{"formula": "triclinic Ga4(OH)8Cl3F", "sg": "P1", "xc": "r2SCAN meta-GGA", "ρ_calc [g/cc]": 3.25, "signed distance to the hull of all other phases (positive above) [meV atom⁻¹]": 36, "energy of cohesion [eV/atom]": 3.87}
{"formula": "HfTaNb4Ge6Sb5Te", "sg": "P4mm", "case": "(001) surface", "xc": "r2SCAN meta-GGA", "γ_surf [J m-2]": 0.27}
{"formula": "hexagonal Zn4In2O7", "sg": "P6_3/mmc", "xc": "r2SCAN meta-GGA", "bulk modulus [GPa]": 151}
{"formula": "rhombohedral calcium zirconium sulfide", "sg": "R-3", "xc": "r2SCAN meta-GGA", "magnetic moment per atom [μB/atom]": 0.00}
{"formula": "tetragonal Mg2Cr8Pd9Pt4Ag(001) surface", "sg": "P4/mmm", "xc": "RPBE", "DFT-RPBE adsorption energy E_ads of O [eV]": 0.39, "RPBE E_ad(CO) [eV]": -1.09, "DFT-RPBE adsorption energy of atomic oxygen minus that of CO [eV]": 1.49}
{"formula": "Cd2Sb2AsI", "sg": "C2/c", "xc": "r2SCAN meta-GGA", "clamped-ion permittivity ε_∞ computed with the r2SCAN functional": 11.26}
{"formula": "monoclinic BaPbS2", "sg": "C2/c", "xc": "r²SCAN+rVV10", "calculated energy band gap [eV]": 1.96}
{"formula": "spinel Lu2MgS4", "xc": "HSE06 hybrid DFT", "calculated smallest valence-to-conduction band separation at the same k-point [eV]": 2.88}
{"formula": "SbSeBr", "sg": "P21/m", "case": "(101) surface", "xc": "r²SCAN+D4", "γ_surf [J m-2]": 0.16}
{"formula": "rhombohedral Rb4Bi2Si2O7(CO3)2", "sg": "R-3", "xc": "r²SCAN+rVV10", "E_f [eV/atom]": -2.10}
{"formula": "tetragonal HfPd2Cu", "sg": "I4/mmm", "xc": "r2SCAN meta-GGA", "bulk modulus [GPa]": 181}
{"formula": "Ti6C5Sb", "sg": "R3m", "xc": "r2SCAN meta-GGA", "bulk modulus [GPa]": 206}
{"formula": "orthorhombic TaGa2", "sg": "Cmcm", "xc": "r2SCAN meta-GGA", "ρ_calc [g/cc]": 11.08, "energy of cohesion [eV/atom]": 4.78, "total density of states (TDOS) at E_F [per eV per atom]": 0.316}
{"formula": "monoclinic RbSb", "sg": "P2_1/c", "xc": "DD-RSH-CAM with spin-orbit coupling", "calculated DD-RSH-CAM direct–fundamental gap difference E_g,dir − E_g [eV]": 0.03}
{"formula": "trigonal Cs2TcO3F3", "sg": "P3m1", "xc": "r²SCAN+rVV10", "magnetic moment per atom [μB/atom]": 0.00}
{"formula": "cubic Na2HgIn", "sg": "F-43m", "xc": "r²SCAN+rVV10", "shear modulus [GPa]": 16, "modulus of elasticity in tension [GPa]": 40}